First-principles data

BaBeAsH in P3m1 / GGA-PBE / net magnetic moment μ: 0.00 μB per atom
Tc2MnPbO6 in P42mc / r2SCAN+U / net magnetic moment μ: 0.00 μB per atom
CoFeVO4 in Pm / r2SCAN+U / net magnetic moment μ: 0.00 μB per atom
Li3MgNi4O8 in C2/m / r²SCAN (remark: the magnetic order is undecided) / net magnetic moment μ: 0.31 μB per atom
CaBaI4 in C2/m / r2SCAN+rVV10 / net magnetic moment μ: 0.00 μB per atom
Li2HgGeSe4 in Pc / r²SCAN / net magnetic moment μ: 0.00 μB per atom
TiPtSr2O6 in I4/m / HSE / net magnetic moment μ: 0.00 μB per atom
CaRe3B4 in P63/m / r²SCAN / net magnetic moment μ: 0.00 μB per atom
ClOF3 in I-4 / r2SCAN+rVV10 / net magnetic moment μ: 0.00 μB per atom
Al2Ni2Ca in I4/mmm / r²SCAN / net magnetic moment μ: 0.00 μB per atom
YH in P-3m1 / GGA-PBE / net magnetic moment μ: 0.00 μB per atom
Ta5B3C in P63/mcm / r²SCAN / net magnetic moment μ: 0.00 μB per atom
NiAg3F6 in P4/mmm / r2SCAN+U / net magnetic moment μ: 0.00 μB per atom
Mg2Co3Cu in P63/mmc / GGA-PBE / net magnetic moment μ: 0.65 μB per atom
Tl3SbS4 in P-1 / r²SCAN / net magnetic moment μ: 0.00 μB per atom
AlBaCsF6 in F-43m / r²SCAN / net magnetic moment μ: 0.00 μB per atom
GeNCl in Pca21 / rev-vdW-DF2 / net magnetic moment μ: 0.00 μB per atom
ScSr2O4 in I4/mmm / r²SCAN / net magnetic moment μ: 0.14 μB per atom
BiAgCs4Se in R3m / r²SCAN / net magnetic moment μ: 0.00 μB per atom
Cs2CaMnF6 in P4/mmm / r2SCAN+U / net magnetic moment μ: 0.00 μB per atom
MgBi2Te4 in R-3m / rev-vdW-DF2 / net magnetic moment μ: 0.00 μB per atom
Au3Nb in Cmcm / r²SCAN / net magnetic moment μ: 0.00 μB per atom
MnK2Se2 in Ibam / r2SCAN+rVV10 / net magnetic moment μ: 0.00 μB per atom
BeCO3 in P3121 / GGA-PBE / net magnetic moment μ: 0.00 μB per atom
Ga4Nb in Cm / r²SCAN / net magnetic moment μ: 0.00 μB per atom
MnNi2BaO6 in P312 / r²SCAN / net magnetic moment μ: 0.00 μB per atom
Ta2CaO6 in P-31m / GGA-PBE / net magnetic moment μ: 0.00 μB per atom
Ru2ThSi2 in I4/mmm / GGA-PBE / net magnetic moment μ: 0.00 μB per atom
TlCrO3 in Pnma / r2SCAN+U / net magnetic moment μ: 0.00 μB per atom
Os2SbO6 in P-31m / r2SCAN+rVV10 / net magnetic moment μ: 0.00 μB per atom
NbNi2 in Immm / r²SCAN / net magnetic moment μ: 0.00 μB per atom
Rb2Li5B7O14 in Ama2 / r²SCAN / net magnetic moment μ: 0.00 μB per atom